A neutral Ga<sub>Rh</sub> center in LaRhGa<sub>3</sub> (I4mm) (25-atom cell, from the pure elements) was studied in DFT (r2SCAN), where its defect formation energy equals 0.4 eV.
A neutral In<sub>Zn</sub> center in Au<sub>2</sub>Zn<sub>2</sub>In (P4/mbm) (30-atom cell, from the pure elements) was studied in DFT-LDA (remark: doubtful: it includes the strain energy of another functional's geometry), where its defect formation energy equals 0.0 eV.
Within SevenNet-l3i5 (machine-learned potential), a neutral Au<sub>i</sub> center in K<sub>4</sub>AgAuP<sub>2</sub> (C2/m) (32-atom cell, from the pure elements) is found to have a defect formation energy of 0.6 eV.
Within DFT (PBEsol), a neutral V<sub>Mn</sub> center in MnCo<sub>2</sub>Ge (P4/mmm) (32-atom cell, from the pure elements) is found to have a defect formation energy of 1.9 eV.
A neutral V<sub>Te</sub> center (site 1 of 5) in Sb<sub>4</sub>SeTe<sub>5</sub> (Cm) (30-atom cell, from the pure elements) was studied in DFT-LDA (remark: doubtful: it includes the strain energy of another functional's geometry), where its defect formation energy equals 1.6 eV.
Within DFT (r2SCAN), a neutral O interstitial in Co7NiB8 (Pm) (32-atom cell, from the pure elements) is found to have a defect formation energy of 4.0 eV.
Within hybrid DFT (HSE06), a neutral Zr<sub>Pt</sub> center (next to 4 Mg and 4 Zr) in Mg<sub>2</sub>ZrPt<sub>3</sub> (P-3m1) (36-atom cell, from the pure elements) (remark: doubtful: it includes the strain energy of another functional's geometry) is found to have a defect formation energy of 3.1 eV.
A neutral V<sub>S</sub> center (site 2 of 3) in PbCd<sub>5</sub>S<sub>3</sub>Te<sub>3</sub> (Cm) (36-atom cell, from the pure elements) was studied in optPBE-vdW (remark: doubtful: it includes the strain energy of another functional's geometry), where its defect formation energy equals 2.7 eV.
A neutral H<sub>i</sub> center in cubic CsVF<sub>3</sub> (30-atom cell, from the pure elements) was studied in OFR2 (remark: doubtful: it includes the strain energy of another functional's geometry), where its defect formation energy equals 1.7 eV.
Within SevenNet-0 (machine-learned potential), a neutral V<sub>Ge</sub> center in LaZn<sub>2</sub>GaGe (P4/nmm) (40-atom cell, from the pure elements) is found to have a defect formation energy of 1.2 eV.
Within DFT (PBEsol), a neutral V<sub>Sb</sub> center (site 1 of 2) in In<sub>2</sub>PSb (P1) (36-atom cell, from the pure elements) is found to have a defect formation energy of 2.2 eV.
Within DFT (r2SCAN), a neutral Ac-on-Sc antisite in AcScO3 (Imma) (30-atom cell, from the pure elements) is found to have a defect formation energy of 4.6 eV.
Within PET-MAD-S 1.6 (machine-learned potential), a neutral Sc<sub>Zr</sub> center (next to 5 Mg, 1 Sc and 6 Zr) in Mg<sub>3</sub>ScZr<sub>2</sub> (C2/m) (36-atom cell, from the pure elements) is found to have a defect formation energy of 0.0 eV.
Within MACE-MPA-0 (machine-learned potential), a neutral In interstitial in In4Ga2AlP7 (Cm) (42-atom cell, from the pure elements) is found to have a defect formation energy of 2.8 eV.
A neutral W vacancy (next to 5 S and 1 Se) in W2V2S7Se (Cm) (24-atom cell, from the pure elements) was studied in r²SCAN+D3(BJ), where its defect formation energy equals 5.8 eV.
Within DFT (r2SCAN), a neutral V<sub>Mo</sub> center (site 2 of 2) in Ti<sub>4</sub>Mo<sub>3</sub>Al<sub>9</sub> (P4/mmm) (32-atom cell, from the pure elements) is found to have a defect formation energy of 1.4 eV.
A neutral V<sub>Ge</sub> center (site 3 of 4) in Y<sub>4</sub>Ge<sub>7</sub> (P2<sub>1</sub>) (44-atom cell, Y-rich) was studied in r²SCAN+rVV10 (remark: doubtful: it includes the strain energy of another functional's geometry), where its defect formation energy equals -1.1 eV.
A neutral V<sub>Pt</sub> center in ScPtPdZn (I-4m2) (32-atom cell, from the pure elements) was studied in SevenNet-0 (machine-learned potential), where its defect formation energy equals 2.2 eV.
A neutral V<sub>Ag</sub> center (14-fold site) in SrAg<sub>9</sub>Zn<sub>3</sub> (P-1) (26-atom cell, from the pure elements) was studied in hybrid DFT (HSE06) (remark: doubtful: it includes the strain energy of another functional's geometry), where its defect formation energy equals 0.6 eV.
Within DFT (PBEsol), a neutral Ni<sub>Pt</sub> center (next to 12 Ni) in MnPt<sub>3</sub>Ni<sub>8</sub> (P2/m) (24-atom cell, from the pure elements) is found to have a defect formation energy of 0.5 eV.
A neutral B<sub>i</sub> center in BaMgGa<sub>3</sub> (I-4m2) (25-atom cell, from the pure elements) was studied in r²SCAN+SOC (remark: doubtful: it includes the strain energy of another functional's geometry), where its defect formation energy equals 2.0 eV.
Within DFT (r2SCAN), a neutral Hf-on-Sn antisite in a sheet of HfSnPtSe6 (36-atom cell, from the pure elements) is found to have a defect formation energy of -3.4 eV.
A neutral V<sub>Zn</sub> center in MgCd<sub>2</sub>ZnSe<sub>4</sub> (Pm) (32-atom cell, from the pure elements) was studied in BLYP+D3(BJ) (remark: doubtful: it includes the strain energy of another functional's geometry), where its defect formation energy equals 3.6 eV.
Within r²SCAN+D3(BJ), a neutral Al vacancy in CuAlF6 (R-3) (32-atom cell, from the pure elements) (remark: doubtful: it includes the strain energy of another functional's geometry) is found to have a defect formation energy of 18.1 eV.